Computed values

We ran r2SCAN+rVV10 on the etch step (*Si)SiF3 + HF(g) → *SiH + SiF4(g) (HF breaking the last Si-Si back bond; once the site has reacted with 2 HF) on Si(100)-(2×1):H with one H on each dimer atom (periodic surface cell, 1.18 nm² in area) and found that its Si-H distance of the newly formed bond in the product is 1.48 Å.